Q: What does DFT (PBEsol) give for neutral V_{Pt} in Fe2PtPd [I4/mmm] (pure-element reservoirs, 32-atom supercell)?
A: The formation energy is 2.71 eV.

Task: estimate the DFT (PBEsol) result for the (11-20) facet of BeZn2S3 [P3m1] (thickness t = 7.3 Å).
Answer: computed smallest direct gap 2.985 eV

Q: What does DFT (PBE) give for the (100) facet of Ni2CuSn [Ama2] (thickness t = 4.3 Å)?
A: The work function is 4.54 eV.

Q: What does hybrid DFT (HSE06) give for the (10-10) facet of wurtzite CdSe [P63mc] (thickness t = 11.4 Å)?
A: The ionization potential is 6.25 eV.
Measurements on CdSe (wurtzite, P63mc) find an ionisation energy of 6.62 eV (photothreshold).

Q: What does DFT (PBEsol) give for the (001) facet of KCl (thickness t = 9.4 Å)?
A: The computed band gap is 5.02 eV.
In experiments on bulk KCl (NaCl structure, Fm-3m), the band gap is 8.5 eV (approximate value).

Task: estimate the r2SCAN+D3(BJ) result for a freestanding sheet of La2TeI2 [R-3m] (1-layer) (remark: doubtful: it includes the strain energy of another functional's geometry).
Answer: formation energy -1.85 eV per atom

Q: What does DFT (PBE) give for I_{S} in Cd2SSe [P4/mmm] (1/8 substitution) (remark: doubtful: it includes the strain energy of another functional's geometry)?
A: The substitution energy is 0.12 eV.

Task: estimate the DFT (PBE) result for Pd_{Ni} in NiAl [Cmmm] (-2% equibiaxial strain parallel to (110), Pd doping level 12.5%).
Answer: lattice constant a 4.010 Å, lattice constant b 4.208 Å, lattice constant c 2.836 Å, mean distance from the doped site to its 8 nearest neighbours 2.557 Å and change in volume per atom 1.706 %